Calculated properties

Formula & Space group & System & Functional & Remark & Result \\
\hline
Cr5CoRh6 & Immm, #71 & - & r²SCAN & - & formation energy -0.12 eV per atom \\
CaMgAg2Sb2 & Pm, #6 & 121Sb nuclear gamma resonance (NGR) spectrum & r²SCAN & - & mean isomer shift against InSb 0.93 mm/s \\
C12H9ClN4O6 & P21, #4 & - & r2SCAN+rVV10 shifted to the HSE06 gap & - & refractive index at 589 nm (at 21° from a) 1.65; refractive index at 589 nm (at 26° from c) 2.08; refractive index at 589 nm (along b) 2.22 \\
CaBiO3 & C2/m, #12 & - & r²SCAN & - & field gradient Vzz (Ca) -2.73 ×10²¹ V/m²; field gradient's asymmetry (Ca) 0.79; quadrupole coupling size (Ca) 2.70 MHz; highest NQR line (Ca) 0.539 MHz \\
Zr6MnTe2 & P-62m & - & r²SCAN & - & permittivity at 633 nm (ε1) 1.4; permittivity at 633 nm (ε2) 24 \\
KVCl2F & P4/mmm & - & r2SCAN+U & - & electron density of states mass 4.4 m_e; effective density of conduction states at 300 K 2.3e+20 per cm³; distance to the next conduction band of its spin 0.46 eV; hole mass 9.0 m_e; hole density of states mass 18 m_e; effective density of valence states at 300 K 2e+21 per cm³ \\
Cu2ZnIn2S5 & Cm, #8 & - & r²SCAN & - & mean Bader charge (Cu) 0.53 e; mean Bader charge (Zn) 0.95 e; mean Bader charge (In) 1.31 e; mean Bader charge (S) -0.92 e \\
Cs4SnBr6 & R-3c & - & HSE06 & - & calculated least direct gap 4.11 eV; calculated band gap with spin-orbit coupling 3.99 eV; calculated least direct gap with spin-orbit coupling 3.99 eV \\
C16H14BrNO4 & P21, #4 & - & HSE06 & - & calculated band gap 4.80 eV \\
Rb3Ca2I2Cl5 & I4/mmm, #139 & - & r2SCAN+rVV10 & - & formation energy -2.38 eV per atom \\
C10H9NO3 & P-1, #2 & - & r2SCAN+rVV10 & - & field gradient Vzz (N) -7.43 ×10²¹ V/m²; field gradient's asymmetry (N) 0.43; quadrupole coupling size (N) 3.67 MHz; highest NQR line (N) 3.15 MHz \\
Y3Zn8Ga3 & Immm, #71 & - & r²SCAN & metallic, and in good metals electrons carry most of the heat & bulk over shear modulus 1.50; longitudinal sound speed 4.87 km/s; transverse sound speed 2.89 km/s; mean sound speed 3.20 km/s; Debye temperature 365 K; minimum lattice thermal conductivity 0.87 W/(m K) \\
C3H12Li2N6O7S & C2/c & - & r²SCAN & - & r2SCAN gap without the coupling 6.03 eV \\
Nb4WSi3 & I4/mcm & - & r²SCAN & - & permittivity at 633 nm (ε1) -0.43; permittivity at 633 nm (ε2) 27 \\
TlCO3 & R-3 & - & r2SCAN shifted to the HSE06 gap & - & refractive index at long wavelengths 1.89; electronic permittivity 3.56; refractive index at 589 nm 1.94; birefringence at long wavelengths 0.207; birefringence at 589 nm 0.232; Abbe number 20 \\
Ni12SiSb3 & P4/mmm, #123 & - & r²SCAN & - & reflectance (450 nm) 49 %; reflectance (550 nm) 60 %; reflectance (633 nm) 66 %; reflectance (650 nm) 67 % \\